Computed values

clean (111) facet of Cu, bis(ethylcyclopentadienyl)ruthenium adsorbed on a full inhibitor layer of butanoic acid (bound by nPrCOOH → C4H7O2* + ½ H2; 6.1 per nm²), 1.48 nm² cell
functional: rev-vdW-DF2//r2SCAN+rVV10
remark: not checked against measurements
molecular adsorption energy (negative if bound): -0.45 eV

bare TiSi2(001) in the C54 phase, reaction C5H7O2* + H2O → Hacac + OH* at a full inhibitor layer of acetylacetone (enol) (bound by Hacac → C5H7O2* + H*; 2.6 per nm²), 1.57 nm² cell
functional: RPBE//r2SCAN+rVV10
remark: r2SCAN+rVV10 missed its lab check on layers' densities and losses; includes a rearrangement of the surface; the slab has a lower form
activation barrier from the adsorbed state: 0.34 eV

amorphous SiO2 after drying, with exposed, strained Si and a free OH coverage of 1.4 per nm², (1-ethyl-1,4-cyclohexadiene)(ethylbenzene)ruthenium adsorbed, 1.45 nm² cell
functional: HSE06-D3(BJ)//r2SCAN+rVV10
remark: not checked against measurements; a lower, reacted state exists; one patch of a glass that a learned potential made; the slab has a lower form
molecular adsorption energy (negative if bound): -1.12 eV

Si(100)-(2×1), with one NH2 and one H on each dimer, and every NH2 on the same side of the row, reaction [C4H9S]* + Ru(tmm)(CO)3 → [C4H9S]Ru(tmm)(CO)2* + CO (Ru(tmm)(CO)3 = tricarbonyl(trimethylenemethane)ruthenium) at a full inhibitor layer of butanethiol (bound by BuSH + NH2* → C4H9S* + NH3; 3.4 per nm²), 1.18 nm² cell
functional: HSE06-D3(BJ)//r2SCAN+rVV10
remark: not checked against measurements; a spectator ligand has slipped on or left its metal; an unconfirmed saddle
saddle-point energy relative to the isolated reactants: 1.71 eV
activation barrier from the adsorbed state: 2.19 eV

bare Ru(0001), reaction [C2H5S]* + Ru(tmm)(CO)3 → [C2H5S]Ru(tmm)(CO)2* + CO (Ru(tmm)(CO)3 = tricarbonyl(trimethylenemethane)ruthenium) at a full inhibitor layer of diethyl disulfide (bound by Et2S2 → 2 C2H5S*; 2.5 per nm²), 1.57 nm² cell
functional: r2SCAN+rVV10
remark: not checked against measurements; from a constrained structure, not a true saddle
saddle-point energy relative to the isolated reactants: 2.82 eV
activation barrier from the adsorbed state: 3.24 eV

non-crystalline HfO2 with 6.7 surface OH groups per square nanometer, reaction HfCl4 → HfCl3* + Cl* at a full inhibitor layer of dichlorodimethylsilane (bound by SiMe2Cl2 + H* → SiC2H6Cl* + HCl; 3.3 per nm²), less one molecule per cell,, 1.19 nm² cell, gas at 10 Pa
functional: transition-state theory on optB88-vdW//r2SCAN+rVV10
remark: not checked against measurements; an unconfirmed saddle; one patch of a glass that a learned potential made; the product can fall back, so it assumes a further step that takes 1 s; with estimated vibrations
log10 of the site-normalised net rate (s⁻¹) at 150 °C, parallel reactions not considered: -4.8
log10 of the site-normalised net rate (s⁻¹) at 250 °C, parallel reactions not considered: -6.3
log10 of the site-normalised net rate (s⁻¹) at 350 °C, parallel reactions not considered: -7.4

wurtzite-structure (B4) CoO(0001) with 5.7 bridging OH per nm², standing in for the native oxide of cobalt, reaction HfCl4 → HfCl3* + Cl* at a full inhibitor layer of (dimethylamino)trimethylsilane (bound by SiMe3(NMe2) + H* → SiC3H9* + C2H7N; 2.8 per nm²), less one molecule per cell,, 1.40 nm² cell, gas at 10 Pa
functional: transition-state theory on r2SCAN+rVV10
remark: not checked against measurements; the product can fall back, so it assumes a further step that takes 1 s; with estimated vibrations
log10 of the site-normalised net rate (s⁻¹) at 150 °C, parallel reactions not considered: 1.2
log10 of the site-normalised net rate (s⁻¹) at 250 °C, parallel reactions not considered: 1.2
log10 of the site-normalised net rate (s⁻¹) at 350 °C, parallel reactions not considered: 1.2

bare Mo(110), reaction C5H15N2Si* → CH3* + C4H12N2Si* at a full inhibitor layer of tris(dimethylamino)(methyl)silane (bound by SiMe(NMe2)3 → SiC5H15N2* + C2H6N*; 1.3 per nm²), 1.54 nm² cell
functional: r2SCAN+rVV10
d_TS(Si–C) of the bond cleaved in the reaction: 2.34 Å
lower bound for the imaginary normal-mode frequency of the first-order saddle point: 130 cm-1
ΔZPE‡: -0.09 eV